First-principles data

At the r²SCAN on HSE06 geometries level, a C–Zn defect pair (C_Si–Zn_Si) in diamond cubic silicon (Fd-3m) (charge -1, spin 1/2, about Cs symmetry, nucleus: Si with 4 Si at 2.36 to 2.38 Å, 3.9 Å from the atom with the most spin, mean of 2 alike) shows a net spin on the atom (in its Voronoi cell) of 0.033 electrons.

According to r²SCAN on HSE06 geometries, a vacancy–F defect pair (V_Ge–F_i) in zinc-blende SiGe (F-43m) (an ordered alloy, charge -2, spin 1/2, about Cs symmetry, nucleus: Si with 4 Ge at 2.41 to 2.45 Å, 2.45 Å from the atom with the most spin, mean of 2 alike) has a net spin on the atom (in its Voronoi cell) of 0.059 electrons.

According to DD-PBE0 on HSE06 geometries, F replacing O (F_O) in rutile titanium dioxide (P4_2/mnm) (charge 0, spin 1/2, about Cs symmetry, nucleus: Ti with 6 O at 1.92 to 2.00 Å, 3.5 Å from the atom with the most spin) has a net spin on the atom (in its Voronoi cell) of 0.026 electrons.

According to r²SCAN on HSE06 geometries, Ta replacing Hf (Ta_Hf) in monoclinic hafnia (charge 0, spin 1/2, about C1 symmetry, nucleus: Ta with 7 O at 2.01 to 2.22 Å, part of the defect and with the most spin) has a net spin on the atom (in its Voronoi cell) of 0.649 electrons.

According to HSE06, Cr replacing Ga (Cr_Ga) in wurtzite gallium nitride (charge 0, spin 3/2, about C1 symmetry, nucleus: Cr with 4 N at 1.95 to 1.99 Å, part of the defect and with the most spin) has a net spin on the atom (in its Voronoi cell) of 2.819 electrons, a net s spin on the atom (in its PAW sphere) of 0.028 electrons, a net p spin on the atom (in its PAW sphere) of 0.036 electrons and a net d spin on the atom (in its PAW sphere) of 2.721 electrons.

According to r²SCAN on HSE06 geometries, an Y vacancy (V_Y) in C-type yttria (charge -2, spin 1/2, on the Y site with 6 O at a mean 2.28 Å, about C1 symmetry, nucleus: Y with 6 O at 2.23 to 2.32 Å, 2.3 Å from the atom with the most spin) (remark: this charge is never the stable one) has a net spin on the atom (in its Voronoi cell) of -0.008 electrons.

According to r²SCAN on HSE06 geometries, a Si vacancy (V_Si) in beta-silicon nitride (P6_3/m) (charge -3, spin 1/2, about Cs symmetry, nucleus: Si with 4 N at 1.66 to 1.74 Å, 1.66 Å from the atom with the most spin) has a net spin on the atom (in its Voronoi cell) of 0.002 electrons.

According to r²SCAN on HSE06 geometries, a vacancy–vacancy defect pair (V_O–V_O) in zircon-type hafnium silicate (charge -3, spin 1/2, about C1 symmetry, nucleus: Si with 3 O at 1.71 to 1.75 Å, 2.66 Å from the atom with the most spin) has a net spin on the atom (in its Voronoi cell) of 0.111 electrons.

At the r²SCAN on HSE06 geometries level, C on O's site next to C on O's site in alpha-quartz SiO2 (P3221) (charge +1, spin 1/2, about C1 symmetry, nucleus: Si with 2 O at 1.57 Å and 2 C at 1.82 to 1.87 Å, 1.87 Å from the atom with the most spin) (remark: this charge is never the stable one) shows a net spin on the atom (in its Voronoi cell) of 0.214 electrons.

According to r²SCAN on HSE06 geometries, the Zr self-interstitial (Zr_i) in monoclinic zirconium dioxide (charge +3, spin 1/2, about C1 symmetry, nucleus: Zr with 7 O at 2.03 to 2.38 Å and 1 Zr at 2.57 Å, part of the defect and with the most spin) has a net spin on the atom (in its Voronoi cell) of 0.358 electrons.

According to PBEsol on HSE06 geometries, Al replacing Si (Al_Si) in 4H-silicon carbide (4H polytype, charge 0, spin 1/2, on the hexagonal site of Si, about C1 symmetry, nucleus: Si with 4 C at 1.86 to 1.90 Å, 1.86 Å from the atom with the most spin) (remark: the cell is far too small for this state; sensitive to the k-mesh) has a net spin on the atom (in its Voronoi cell) of 0.005 electrons.

According to DD-PBE0 on HSE06 geometries, Mg replacing Sn (Mg_Sn) in rutile tin dioxide (P4_2/mnm) (charge 0, spin 1, about C2v symmetry, nucleus: Sn with 6 O at 2.05 to 2.08 Å, 4.82 Å from the atom with the most spin, mean of 4 alike) has a net spin on the atom (in its Voronoi cell) of 0.000 electrons.

At the r²SCAN on HSE06 geometries level, a C–vacancy defect pair (C_N–V_N) in wurtzite aluminum nitride (P6_3mc) (charge -1, spin 1/2, about Cs symmetry, nucleus: C with 4 Al at 1.90 to 1.92 Å, part of the defect, 3.54 Å from the atom with the most spin) shows a net spin on the atom (in its Voronoi cell) of -0.003 electrons.

According to r²SCAN on HSE06 geometries, a vacancy of In next to a vacancy of O in bixbyite In2O3 (Ia-3) (charge 0, spin 1/2, on the In site with 6 O at a mean 2.19 Å, about C1 symmetry, nucleus: In with 6 O at 2.13 to 2.25 Å, 2.25 Å from the atom with the most spin) (remark: this charge is never the stable one) has a net spin on the atom (in its Voronoi cell) of -0.007 electrons.

At the PBEsol on HSE06 geometries level, a vacancy–H defect pair (V_O–H_i) in HZO (Pc) (polar orthorhombic phase, Hf and Zr in alternate (001) planes, charge -2, spin 1/2, on the O site with 1 Hf and 2 Zr at a mean 2.11 Å, about C1 symmetry, nucleus: Hf with 7 O at 2.02 to 2.28 Å, 3.39 Å from the atom with the most spin) shows a net spin on the atom (in its Voronoi cell) of -0.009 electrons.